Computed values

tetragonal Cu<sub>2</sub>YO<sub>4</sub> (space group I4<sub>1</sub>/a, #88)
functional: BLYP
calculated band gap: 0.0 eV

Cs2NaMnH6 (space group P-3m1)
functional: LDA+SOC
calculated band gap: 0.0 eV

thortveitite (Sc2Si2O7) (space group C2/m)
functional: HSE06
calculated band gap: 6.4 eV

orthorhombic Sn<sub>2</sub>InAg<sub>3</sub> (space group Cmcm, #63)
functional: PBEsol
calculated band gap: 0.0 eV

monoclinic Sn<sub>3</sub>IrCa<sub>3</sub>(001) surface (space group C2/m, #12), thickness t = 14.3 Å
functional: HSE06
calculated band gap: 0.0 eV

monoclinic Cr<sub>2</sub>Zr<sub>3</sub>N<sub>5</sub>(100) surface (space group C2/m, #12), thickness t = 17.5 Å
functional: HSE12s
calculated band gap: 0.0 eV

rock-salt AgCl (space group Fm-3m), (001) surface, 8.2 Å film
functional: LDA
calculated band gap: 0.9 eV
expt.: bulk AgCl (Fm-3m): band gap 3.2 eV (indirect)

tetragonal InAg<sub>3</sub>(100) surface (space group I4/mmm, #139), thickness t = 6.2 Å
functional: HSE06
calculated band gap: 0.0 eV